| Crystal | Space group | Theory | Theoretical largest spacing between adjacent energy levels near the Fermi level [eV] | Theoretical E_LUMO − E_HOMO [eV] |
|---|---|---|---|---|
| Mg2RhBiO6 | R3 | WC | 0.659 | 0.000 |